Simulation summary

## TaW3Mo2N6 (P3m1), +0.8% biaxial strain in the (0001) plane
SCAN results
density of states within about 0.4 eV of the Fermi energy: 0.492 states/eV per atom

## InMn2AlSn2 (P4mm), no spin
PBEsol results
density of states within about 0.4 eV of the Fermi energy: 1.213 states/eV per atom

## CoTl3 (P42/mnm, tetragonal)
PBEsol results
density of states within about 0.4 eV of the Fermi energy: 0.561 states/eV per atom
spin polarisation in the vicinity of the Fermi level: -2.07 %
maximum local spin moment: 0.886 μ_B

## HfMoSi4 (Cmme, orthorhombic)
r2SCAN results
remark: doubtful
density of states within about 0.4 eV of the Fermi energy: 0.275 states/eV per atom

## Ge2Sn5C5 (P3m1, trigonal), P = 1 GPa
optB86b-vdW results
density of states within about 0.4 eV of the Fermi energy: 0.276 states/eV per atom

## MnZn3 (P4/mmm, tetragonal)
PBEsol results
density of states within about 0.4 eV of the Fermi energy: 0.439 states/eV per atom
maximum local spin moment: 2.870 μ_B
experimental value: MnZn3 (α): ordered moment 2.5 μB (for Mn, neutron diffraction)

## Sn4Si4C5Ge3 (P3m1)
LDA results
density of states within about 0.4 eV of the Fermi energy: 0.154 states/eV per atom

## LiHgSi12 (P6/mmm, hexagonal)
r2SCAN results
density of states within about 0.4 eV of the Fermi energy: 0.209 states/eV per atom

## NbVWS8 (Cm, monoclinic), P = 3 GPa
r2SCAN+D3(BJ) results
density of states within about 0.4 eV of the Fermi energy: 0.252 states/eV per atom

## In (R-3m, rhombohedral)
vdW-DF2 results
remark: doubtful
density of states within about 0.4 eV of the Fermi energy: 0.626 states/eV per atom

## NbMo2ReS8 (P-6m2), +1.6% biaxial strain in the (0001) plane
PBEsol results
density of states within about 0.4 eV of the Fermi energy: 0.382 states/eV per atom
spin polarisation in the vicinity of the Fermi level: 7.35 %
maximum local spin moment: 0.354 μ_B

## SbBN2 (Amm2, orthorhombic), lattice fixed to that of AlBN2
LDA results
density of states within about 0.4 eV of the Fermi energy: 0.310 states/eV per atom

## Ti2TaMoAl12 (P4/mmm, tetragonal), +4.5% shear, axes [110] and [001]
r2SCAN+rVV10 results
density of states within about 0.4 eV of the Fermi energy: 0.288 states/eV per atom

## MgTi4O8 (R-3m, rhombohedral)
GFN1-xTB (tight binding) results
density of states within about 0.4 eV of the Fermi energy: 0.640 states/eV per atom

## ordered Ni2Si0.25Ge0.75 (P-6m2, hexagonal)
optB88-vdW results
density of states within about 0.4 eV of the Fermi energy: 0.568 states/eV per atom

## Cs2Sr8Si3S5 (Fmm2, orthorhombic)
PBE results
remark: doubtful
density of states within about 0.4 eV of the Fermi energy: 0.459 states/eV per atom

## ordered PtGe0.25Si0.75 (Pmc21, orthorhombic), under uniaxial strain of +2% in the [010] direction, other dimensions fixed
PBE results
remark: doubtful: the average over energy may be far from the value at the Fermi level itself, and can even change the other way
density of states within about 0.4 eV of the Fermi energy: 0.279 states/eV per atom

## cubic PdSe2, (110)-plane biaxial strain: +1.5%, cell clamped out of plane
LDA results
density of states within about 0.4 eV of the Fermi energy: 0.584 states/eV per atom
elastic strain energy: 4.957 meV/atom
average in-plane stress (tensile positive): 3.001 GPa

## MoTi4V2N7 (R3m, rhombohedral)
r2SCAN results
density of states within about 0.4 eV of the Fermi energy: 0.522 states/eV per atom

## Ti3NbCo8 (R3m, rhombohedral)
PBEsol results
density of states within about 0.4 eV of the Fermi energy: 1.425 states/eV per atom

## HfMoGe2 (Immm, orthorhombic)
PBE results
density of states within about 0.4 eV of the Fermi energy: 0.532 states/eV per atom

## NbW3S8 (P-6m2, hexagonal), P = 1.5 GPa
optB88-vdW results
remark: doubtful
density of states within about 0.4 eV of the Fermi energy: 0.188 states/eV per atom

## Fe9Pt2Ge (Cmmm, orthorhombic), under uniaxial strain of -1.5% in the [100] direction, other dimensions fixed
PBE results
density of states within about 0.4 eV of the Fermi energy: 0.970 states/eV per atom
spin polarisation in the vicinity of the Fermi level: -35.33 %
maximum local spin moment: 2.617 μ_B
elastic strain energy: 2.604 meV/atom
uniaxial stress σ (positive in tension): -4.638 GPa

## Hf2NbTiO8 (P-42m)
PBEsol results
remark: doubtful: the run may have ended in a false, metastable or unconverged electronic or spin state
density of states within about 0.4 eV of the Fermi energy: 0.369 states/eV per atom
maximum local spin moment: 0.000 μ_B

## Nb4CN3 (P3m1, trigonal)
PBE results
density of states within about 0.4 eV of the Fermi energy: 0.415 states/eV per atom

## KLuAg8Sb4 (C2/m, monoclinic), P = 6 GPa
r2SCAN results
density of states within about 0.4 eV of the Fermi energy: 0.166 states/eV per atom

## Ta2NbC3 (C2/m, monoclinic), C2/m-type ordering
PBE results
density of states within about 0.4 eV of the Fermi energy: 0.335 states/eV per atom
configurational energy (Immm ordering taken as zero): 0.326 meV/atom

## Hf3SnSe8 (C2/m, monoclinic)
vdW-DF-cx results
density of states within about 0.4 eV of the Fermi energy: 0.307 states/eV per atom

## WCuAl10 (R-3, rhombohedral)
PBE results
density of states within about 0.4 eV of the Fermi energy: 0.482 states/eV per atom

## TaMo3Te8 (P-6m2, hexagonal)
LDA results
remark: doubtful
density of states within about 0.4 eV of the Fermi energy: 0.267 states/eV per atom

## HfZrNb2O8 (Pmm2), at 7.5 GPa
PBE results
remark: doubtful
density of states within about 0.4 eV of the Fermi energy: 0.522 states/eV per atom

## CoNi4Si10 (I4/mmm, tetragonal)
PBE results
density of states within about 0.4 eV of the Fermi energy: 0.251 states/eV per atom